Calculated properties

LAK on r2SCAN geometries predicts that an O atom (bonded to 4 In; 2.98 Å from the defect) at an O vacancy holding one H (charge +1; as H on metal; the missing O was bonded to 4 In; nearest metals In at 2.2 Å, In at 2.4 Å, In at 2.6 Å, In at 2.7 Å and Ga at 2.9 Å) in In-Ga-O in the amorphous phase (In:Ga at. ratio 3:1) (remark: such values missed their lab check; a learned potential made the glass) has a C_Q(¹⁷O) of 2.29 MHz.

LAK on r2SCAN geometries predicts that an O atom (bonded to 1 In and 2 Ga; 3.20 Å from the defect) at an O vacancy (charge 0; the missing O was bonded to 2 In and 1 Ga; nearest metals In at 1.8 Å, Ga at 1.8 Å, In at 2.5 Å, Ga at 3.6 Å and Ga at 3.6 Å) in In-Ga-O in the amorphous phase (In:Ga at. ratio 1:2) (remark: such values missed their lab check; a learned potential made the glass) has a C_Q(¹⁷O) of -3.93 MHz.

HSE06 on r2SCAN geometries gives an O atom (bonded to 2 Ga and 1 Zn at 1.83 to 1.93 Å) in amorphous Ga-Zn oxide (Ga:Zn = 1:1) (defect-free, quenched sample 5) (remark: such values missed their lab check; a learned potential made the glass) a C_Q(¹⁷O) of 5.70 MHz.

HSE06 on r2SCAN geometries gives an O atom (bonded to 1 Ga and 2 Zn at 1.83 to 2.00 Å) in amorphous In-Ga-Zn-O (In:Ga:Zn = 2:1:2) (quenched structure 5, no defects) (remark: such values missed their lab check; a learned potential made the glass) a C_Q(¹⁷O) of 2.30 MHz.

r2SCAN gives an O atom (bonded to 2 In and 1 Ga; to 3 In and 1 Ga without the defect; 1.57 Å from the defect) at an O vacancy holding two H (charge +2; as one H on metal and a hydroxyl; the missing O was bonded to 2 In and 2 Ga; nearest metals Ga at 1.8 Å, Ga at 1.9 Å, In at 2.7 Å, In at 3.2 Å and Ga at 3.5 Å) in In-Ga-O in the amorphous phase (In:Ga at. ratio 2:1) (remark: such values missed their lab check; a learned potential made the glass; includes a lasting rearrangement of the glass) a C_Q(¹⁷O) of 3.28 MHz and an electric field gradient asymmetry parameter of 0.49.

r2SCAN predicts that an O atom (bonded to 2 In and 1 Zn at 1.88 to 2.07 Å) in amorphous In-Ga-Zn-O (In:Ga:Zn = 3:2:1) (quenched structure 4, no defects) (remark: such values missed their lab check; a learned potential made the glass) has a C_Q(¹⁷O) of 6.03 MHz and an electric field gradient asymmetry parameter of 0.20.

r2SCAN gives an O atom (bonded to 2 Ga and 1 Zn at 1.82 to 1.99 Å) (the higher in coupling of 2 such) in Ga-Zn-O in the amorphous phase (Ga:Zn at. ratio 5:1) (quenched structure 3, no defects) (remark: such values missed their lab check; a learned potential made the glass) a C_Q(¹⁷O) of 6.29 MHz and an electric field gradient asymmetry parameter of 0.26.

LAK on r2SCAN geometries gives an O atom (neighbours Ga at 1.85 Å (which has 4 O), Ga at 1.88 Å (5 O), Ga at 1.93 Å (4 O); 2.61 Å from the defect) at an O vacancy (charge 0; the missing O was bonded to 2 Ga and 1 Zn; nearest metals Ga at 1.4 Å, Zn at 1.7 Å, Ga at 1.8 Å, Zn at 3.3 Å and Ga at 3.5 Å) in amorphous Ga-Zn oxide (Ga:Zn = 2:1) (remark: such values missed their lab check; a learned potential made the glass) a C_Q(¹⁷O) of 4.61 MHz and an electric field gradient asymmetry parameter of 0.29.

r2SCAN gives an O atom (bonded to 3 Zn; to 4 Zn without the defect; 3.97 Å from the defect) at an O vacancy with one H 3.9 Å away (charge -1; as H on metal; the missing O was bonded to 1 Ga and 3 Zn; the metals nearest to the vacant site are Zn at 1.5 Å, Zn at 1.6 Å, Zn at 1.8 Å, Zn at 2.0 Å and Zn at 3.3 Å) in amorphous Ga-Zn oxide (Ga:Zn = 1:2) (remark: such values missed their lab check; a learned potential made the glass; metals trap two of the electrons, and in HSE06 such forms are almost never as stable as charge +1) a C_Q(¹⁷O) of 4.30 MHz and an electric field gradient asymmetry parameter of 0.19.

HSE06 on r2SCAN geometries predicts that an O atom (bonded to 1 In and 3 Zn at 1.91 to 2.22 Å) (the higher in coupling of 2 such) in In-Zn-O in the amorphous phase (In:Zn at. ratio 1:5) (quenched structure 4, no defects) (remark: such values missed their lab check; a learned potential made the glass) has a C_Q(¹⁷O) of 3.89 MHz.

LAK on r2SCAN geometries predicts that an O atom (bonded to 1 In and 2 Ga; 3.10 Å from the defect) at an O vacancy holding one H (charge +1; as H on metal; the missing O was bonded to 2 In and 1 Ga; nearest metals Ga at 1.7 Å, In at 2.2 Å, In at 2.3 Å, In at 3.6 Å and In at 3.7 Å) in amorphous In-Ga oxide (In:Ga = 1:1) (remark: such values missed their lab check; a learned potential made the glass) has a C_Q(¹⁷O) of 3.55 MHz.

HSE06 on r2SCAN geometries gives an O atom (bonded to 2 In and 1 Ga; to 1 In, 2 Ga and 1 Zn without the defect; 1.82 Å from the defect) at an O vacancy holding one H (charge -1; as H on metal; the missing O was bonded to 1 In, 2 Ga and 1 Zn; nearest metals Ga at 1.7 Å, Zn at 2.1 Å, In at 2.3 Å, Ga at 2.6 Å and Ga at 3.4 Å) in amorphous In-Ga-Zn-O (In:Ga:Zn = 1:4:1) (remark: such values missed their lab check; a learned potential made the glass; metals trap two of the electrons, and in HSE06 such forms are almost never as stable as charge +1; includes a lasting rearrangement of the glass) a C_Q(¹⁷O) of 3.90 MHz.

HSE06 on r2SCAN geometries gives an O atom (bonded to 2 In and 1 Zn; 2.60 Å from the defect) at an O vacancy holding one H (charge -1; as H on metal; the missing O was bonded to 2 In and 1 Ga; nearest metals In at 2.0 Å, In at 2.1 Å, Ga at 2.1 Å, Zn at 2.7 Å and Zn at 3.2 Å) in amorphous In-Ga-Zn oxide (In:Ga:Zn = 2:1:1) (remark: such values missed their lab check; a learned potential made the glass; it may ionize in a larger cell; metals trap two of the electrons, and in HSE06 such forms are almost never as stable as charge +1) a C_Q(¹⁷O) of 5.14 MHz.

HSE06 on r2SCAN geometries gives an O atom (bonded to 3 Ga; 3.87 Å from the defect) at interstitial H (charge -1; as a hydroxyl; nearest metals Ga at 2.4 Å, Ga at 2.4 Å, Ga at 2.6 Å, Ga at 2.6 Å and Ga at 2.6 Å) in a-Ga2O3 (remark: such values missed their lab check; a learned potential made the glass; metals trap two of the electrons; includes a lasting rearrangement of the glass) a C_Q(¹⁷O) of 6.22 MHz.

r2SCAN predicts that an O atom (bonded to 2 In and 1 Zn; 3.06 Å from the defect) at an O vacancy (charge +2; the missing O was bonded to 2 In and 1 Zn; nearest metals Zn at 2.2 Å, In at 2.6 Å, In at 2.6 Å, Zn at 2.9 Å and In at 3.1 Å) in amorphous In-Ga-Zn-O (In:Ga:Zn = 3:1:2) (remark: such values missed their lab check; a learned potential made the glass) has a C_Q(¹⁷O) of 5.42 MHz and an electric field gradient asymmetry parameter of 0.66.

HSE06 on r2SCAN geometries gives an O atom (bonded to 2 In and 2 Zn; 3.33 Å from the defect) at an O vacancy holding two H (charge +2; as one H on metal and a hydroxyl; the missing O was bonded to 4 In; nearest metals In at 2.1 Å, In at 2.3 Å, In at 2.5 Å, In at 2.6 Å and Ga at 3.3 Å) in amorphous In-Ga-Zn oxide (In:Ga:Zn = 4:1:1) (remark: such values missed their lab check; a learned potential made the glass) a C_Q(¹⁷O) of -1.81 MHz.

r2SCAN predicts that an O atom (bonded to 3 Ga; 1.46 Å from the defect) at an O vacancy (charge +2; the missing O was bonded to 3 Ga; nearest metals Ga at 1.7 Å, Ga at 2.1 Å, Ga at 2.2 Å, Ga at 2.5 Å and Ga at 3.3 Å) in In-Ga-O in the amorphous phase (In:Ga at. ratio 1:5) (remark: such values missed their lab check; a learned potential made the glass) has a C_Q(¹⁷O) of 5.72 MHz and an electric field gradient asymmetry parameter of 0.57.

r2SCAN gives an O atom (bonded to 3 In and 1 Zn; 3.41 Å from the defect) at an O vacancy holding two H (charge 0; as two H on metals; the missing O was bonded to 3 In; nearest metals In at 2.0 Å, In at 2.1 Å, In at 2.2 Å, In at 3.3 Å and Zn at 3.3 Å) in amorphous In-Zn oxide (In:Zn = 5:1) (remark: such values missed their lab check; a learned potential made the glass) a C_Q(¹⁷O) of 2.12 MHz and an electric field gradient asymmetry parameter of 0.42.

HSE06 on r2SCAN geometries gives an O atom (bonded to 1 In and 3 Zn; 3.87 Å from the defect) at an O vacancy (charge +2; the missing O was bonded to 3 In; nearest metals In at 2.1 Å, In at 2.2 Å, In at 2.4 Å, Ga at 3.2 Å and In at 3.3 Å) in a-InGaZnO4 (remark: such values missed their lab check; a learned potential made the glass) a C_Q(¹⁷O) of -2.65 MHz.

LAK on r2SCAN geometries gives an O atom (bonded to 1 In, 1 Ga and 2 Zn; 3.24 Å from the defect) at an O vacancy holding one H (charge -1; as H on metal; the missing O was bonded to 1 In, 1 Ga and 2 Zn; nearest metals Ga at 1.5 Å, Zn at 1.9 Å, In at 2.0 Å, Zn at 2.7 Å and Zn at 2.8 Å) in amorphous In-Ga-Zn-O (In:Ga:Zn = 5:1:6) (remark: such values missed their lab check; a learned potential made the glass; it may ionize in a larger cell; metals trap two of the electrons, and in HSE06 such forms are almost never as stable as charge +1) a C_Q(¹⁷O) of -3.38 MHz.

HSE06 on r2SCAN geometries predicts that an O atom (bonded to 2 In and 2 Zn; 3.45 Å from the defect) at an O vacancy (charge 0; the missing O was bonded to 4 In; nearest metals In at 1.4 Å, In at 2.0 Å, In at 2.4 Å, In at 2.8 Å and Zn at 3.7 Å) in In-Zn-O in the amorphous phase (In:Zn at. ratio 2:1) (remark: such values missed their lab check; a learned potential made the glass; the sign means little, as η is near 1) has a C_Q(¹⁷O) of -2.20 MHz.

r2SCAN gives an O atom (neighbours Zn at 1.94 Å (which has 4 O), Ga at 1.99 Å (4 O), In at 2.10 Å (4 O), Zn at 2.11 Å (5 O); 2.41 Å from the defect) at an O vacancy (charge +2; the missing O was bonded to 1 In, 1 Ga and 1 Zn; nearest metals Zn at 2.5 Å, In at 2.8 Å, Ga at 2.9 Å, Ga at 3.2 Å and Zn at 3.3 Å) in amorphous In-Ga-Zn-O (In:Ga:Zn = 1:2:1) (remark: such values missed their lab check; a learned potential made the glass; the sign means little, as η is near 1) a C_Q(¹⁷O) of 1.86 MHz and an electric field gradient asymmetry parameter of 0.96.

LAK on r2SCAN geometries predicts that an O atom (bonded to 1 Ga and 3 Zn; 3.04 Å from the defect) at an O vacancy (charge 0; the missing O was bonded to 1 In and 2 Zn; nearest metals Zn at 1.2 Å, In at 1.8 Å, Zn at 2.5 Å, Zn at 3.3 Å and Zn at 3.3 Å) in amorphous In-Ga-Zn-O (In:Ga:Zn = 2:1:3) (remark: such values missed their lab check; a learned potential made the glass) has a C_Q(¹⁷O) of -2.61 MHz.

HSE06 on r2SCAN geometries predicts that an O atom (bonded to 4 Zn; 3.72 Å from the defect) at an O vacancy holding one H (charge +1; as H on metal; the missing O was bonded to 2 Ga and 1 Zn; nearest metals Ga at 1.8 Å, Ga at 1.8 Å, Zn at 2.6 Å, Zn at 3.2 Å and Ga at 3.4 Å) in amorphous In-Ga-Zn-O (In:Ga:Zn = 1:3:6) (remark: such values missed their lab check; a learned potential made the glass) has a C_Q(¹⁷O) of 1.31 MHz.

LAK on r2SCAN geometries gives an O atom (bonded to 4 Zn; 3.26 Å from the defect) at an O vacancy holding one H (charge +1; as H on metal; the missing O was bonded to 5 Zn; nearest metals Zn at 1.9 Å, Zn at 2.3 Å, Zn at 2.3 Å, Zn at 2.4 Å and Zn at 2.7 Å) in amorphous Ga-Zn oxide (Ga:Zn = 1:5) (remark: such values missed their lab check; a learned potential made the glass) a C_Q(¹⁷O) of 3.37 MHz.

HSE06 on r2SCAN geometries gives an O atom (bonded to 2 In and 1 Ga; 2.99 Å from the defect) at an O vacancy holding one H (charge -1; as H on metal; the missing O was bonded to 3 In and 1 Zn; nearest metals In at 2.0 Å, Zn at 2.2 Å, In at 2.3 Å, In at 2.3 Å and Ga at 3.0 Å) in amorphous In-Ga-Zn-O (In:Ga:Zn = 3:1:1) (remark: such values missed their lab check; a learned potential made the glass; it may ionize in a larger cell; metals trap two of the electrons, and in HSE06 such forms are almost never as stable as charge +1; includes a lasting rearrangement of the glass) a C_Q(¹⁷O) of 5.46 MHz.

LAK on r2SCAN geometries gives an O atom (bonded to 2 In and 2 Zn; to 3 In and 1 Zn without the defect; 2.94 Å from the defect) at an O vacancy (charge +2; the missing O was bonded to 2 In and 2 Zn; nearest metals In at 2.4 Å, In at 2.4 Å, Zn at 2.5 Å, Zn at 2.5 Å and Zn at 2.8 Å) in amorphous In-Zn oxide (In:Zn = 1:2) (remark: such values missed their lab check; a learned potential made the glass; includes a lasting rearrangement of the glass) a C_Q(¹⁷O) of -1.74 MHz.

HSE06 on r2SCAN geometries gives an O atom (bonded to 3 In; 3.49 Å from the defect) at an O vacancy (charge 0; the missing O was bonded to 4 In; nearest metals In at 1.5 Å, In at 1.9 Å, In at 2.4 Å, In at 2.6 Å and In at 3.7 Å) in amorphous In-Ga-Zn-O (In:Ga:Zn = 10:1:1) (remark: such values missed their lab check; a learned potential made the glass; includes a lasting rearrangement of the glass) a C_Q(¹⁷O) of 5.63 MHz.

r2SCAN gives an O atom (bonded to 2 Ga and 1 Zn; 2.57 Å from the defect) at an O vacancy holding one H (charge +1; as H on metal; the missing O was bonded to 1 In and 2 Ga; nearest metals Ga at 1.6 Å, In at 2.5 Å, Ga at 2.8 Å, Ga at 2.8 Å and In at 3.2 Å) in amorphous In-Ga-Zn-O (In:Ga:Zn = 2:3:1) (remark: such values missed their lab check; a learned potential made the glass; includes a lasting rearrangement of the glass) a C_Q(¹⁷O) of 6.03 MHz and an electric field gradient asymmetry parameter of 0.29.